crystal & symmetry & method & remark & DOS near E$_F$ (about ±0.4 eV) [states/eV per atom] \\
\hline
WPO5 & Pnma & GGA-PBE & doubtful & 0.368 \\